Simulation summary

Compound  Space group  Theory  Layer thickness d (between outermost atomic centres) [Å]  Interlayer d-spacing of the bulk [Å]  min. interlayer contact length [Å]
Zr3TaTe8  R-3m  r2SCAN+rVV10  3.63  7.00  4.04